| crystal | space group | system | method | remark | result |
|---|---|---|---|---|---|
| Y2Ni3Cu | P63/mmc, #194 | (10-10) facet, 4.4 Å film | r²SCAN | - | mean distance to the nearest neighbour 2.506 Å; distance between the film's outermost nuclei 3.207 Å; shortest distance between two atoms 2.293 Å |
| RuRhAlSi | F-43m, #216 | (110) facet, 6.2 Å film | LDA | doubtful: it includes the strain energy of another functional's geometry | surface energy 2.03 J/m² |
| CoPt2Cu4 | P1, #1 | - | EAM (force field) | - | volume 12.0 Å³ per atom |
| La2CuSi2 | C2/m, #12 | (010) facet, 4.2 Å film | HSE06 | doubtful: it includes the strain energy of another functional's geometry | surface energy 1.14 J/m² |